Computed values

We ran PBEsol on cubic Nb<sub>2</sub>RuCu [Fm-3m] (remark: without LO-TO splitting) and found that its top zone-centre optical mode is 169 cm^-1.